DFT results

DFT-r2SCAN run on amorphous InGaZnO4 generated with a cooling rate of 3 K/ps, O atom (neighbours Zn at 1.99 Å (which has 4 O), In at 2.04 Å (4 O), In at 2.10 Å (5 O); 2.31 Å from the defect) at an O vacancy (charge +2; the missing O was bonded to 2 In, 1 Ga and 1 Zn; nearest metals In at 2.3 Å, Zn at 2.4 Å, In at 2.4 Å, Ga at 2.7 Å and Zn at 3.2 Å) (remark: such values missed their lab check; a learned potential made the glass) finished: C_Q(¹⁷O) = 6.91 MHz, electric field gradient asymmetry parameter = 0.20